Q: What does r²SCAN+rVV10 give for GdScBr6 (C2, no. 5)?
A: The mean phonon frequency (Gd) is 104 cm-1, the mean phonon frequency (Sc) is 213 cm-1 and the mean phonon frequency (Br) is 106 cm-1.

Q: What does r2SCAN give for Ga8SbAs7 (F-43m, no. 216) (evaluated at temperature T = 600 K)?
A: The frequency below which heat is carried (50%) is 50 cm-1 and the frequency below which heat is carried (90%) is 114 cm-1.

Q: What does HSE06+SOC give for valence-band holes in cubic perovskite potassium magnesium hydride?
A: The Seebeck coefficient at 900 K (doping 1e+18 per cm³) is 708 μV/K, the Seebeck coefficient at 900 K (doping 1e+19 per cm³) is 510 μV/K, the Seebeck coefficient at 900 K (doping 1e+20 per cm³) is 314 μV/K and the Seebeck coefficient at 900 K (doping 1e+21 per cm³) is 141 μV/K.

Task: estimate the r2SCAN result for Y2Be2GeO7 (P-42_1m, no. 113).
Answer: highest polar longitudinal frequency 1023 cm-1

Task: estimate the r²SCAN+SOC result for valence-band holes in Mg2TaN3 (C2/m, no. 12).
Answer: Seebeck coefficient at 300 K (doping 1e+18 per cm³) 489 μV/K, Seebeck coefficient at 300 K (doping 1e+19 per cm³) 298 μV/K, Seebeck coefficient at 300 K (doping 1e+20 per cm³) 155 μV/K and Seebeck coefficient at 300 K (doping 1e+21 per cm³) 77 μV/K

Q: What does r2SCAN give for HoAgPb (P6_3mc, no. 186)?
A: The electron phonon coupling lambda is 0.10, the three lowest branches share of lambda is 30 %, the superconducting temperature without 4f moments is 0.00 K, the superconducting temperature anisotropic without 4f moments is 0.00 K, the Sommerfeld coefficient with phonon enhancement is 0.96 mJ/(K² mol of formula units) and the states of both spins at Fermi level is 0.12 per eV per atom.

Q: What does r2SCAN give for orthorhombic nickel monosilicide (Pnma, no. 62)?
A: The vibrational free energy (50 K) is 49 meV/atom, the vibrational free energy (100 K) is 48 meV/atom, the vibrational free energy (200 K) is 38 meV/atom, the vibrational free energy (298 K) is 19 meV/atom, the vibrational free energy (600 K) is -79 meV/atom and the vibrational free energy (1000 K) is -267 meV/atom.

Task: estimate the HSE06+SOC result for electrons in Cs2NaYCl6 (Fm-3m).
Answer: Seebeck coefficient at 900 K (doping 1e+18 per cm³) -790 μV/K, Seebeck coefficient at 900 K (doping 1e+19 per cm³) -592 μV/K, Seebeck coefficient at 900 K (doping 1e+20 per cm³) -394 μV/K and Seebeck coefficient at 900 K (doping 1e+21 per cm³) -200 μV/K